HgZn3MnZr [R3m, no. 160], +2.4% [0001] uniaxial strain, lateral dimensions fixed; r2SCAN meta-GGA; N(E) within ~0.2 eV of EF: 0.663 states/eV per atom; DOS spin polarization near EF: -27.79 %; largest atomic spin magnetic moment: 3.888 Bohr magnetons
C6H6N2O2 [Pna21, no. 33]; rVV10; lowest ω_opt(Γ) (< 0 if imaginary): 33.69 cm-1
PbAg2AlSe4 [I222]; r2SCAN meta-GGA; mean atomic volume: 24.4 Å³ per atom
GaPd6W [P4/mmm, no. 123], biaxially strained by +2% in the (100) plane, cell otherwise fixed; DFT-LDA; N(E) within ~0.2 eV of EF: 0.753 states/eV per atom
ordered In0.5Ga0.5S0.5Se0.5 [Pmn21, no. 31], biaxial ε∥ = +1%, (001) plane; GW (G₀W₀@PBEsol); calculated min. direct gap: 2.263 eV
Hf4FeZn3 [P4/mmm], spins alternating (100) planes; DFT (PBEsol); density: 12.04 g cm⁻³; mean nearest-neighbour (NN) spacing: 2.769 Å
Hg3ZnSe4 [Amm2]; DFT (PBEsol); density: 7.484 g cm⁻³; mean nearest-neighbour (NN) spacing: 2.557 Å; a-axis lattice constant: 4.243 Å; b: 8.521 Å; length of lattice vector c: 12.07 Å; ⟨dNN⟩ (Se site, 4-fold coordination): 2.610 Å
AlCu4Ni2 [R3m, no. 160]; DFT-LDA (remark: doubtful: it includes the strain energy of another functional's geometry); formation energy: -0.03 eV per atom
C2H7N3S2 [P-1, no. 2]; r2SCAN+D3(BJ); density: 1.690 g cm⁻³; mean nearest-neighbour (NN) spacing: 1.191 Å; a-axis lattice constant: 4.596 Å; b: 6.964 Å; length of lattice vector c: 8.661 Å; average distance from the S site to the atoms in its nearest-neighbour shell: 1.704 Å
Mo3V3Sb2 [R32, no. 155]; r2SCAN meta-GGA; mean atomic volume: 15.6 Å³ per atom
MgMnSi [P4/nmm], -1.2% uniaxial strain along [001]; r2SCAN meta-GGA; magnetization M: 0.82 Bohr magnetons per atom
WMo4Ge3 [I4/mcm]; BEEF-vdW (remark: doubtful: it includes the strain energy of another functional's geometry); formation energy: -0.04 eV per atom